Simulation summary

| formula | space group | system | theory | remark | energy per atom referenced to the P63/m structure [meV/atom] |
|---|---|---|---|---|---|
| γ-Ge3N4 | Fd-3m | - | PET-MAD-S 1.6+D3(BJ) (machine-learned potential) | - | 85.79 |
| β-trisilicon tetranitride | - | starting from the P63 structure | GFN1-xTB (tight binding) | - | 0.00 |
| spinel Sn3N4 | Fd-3m | - | PBE | doubtful: it includes the strain energy of another functional's geometry | -148.5 |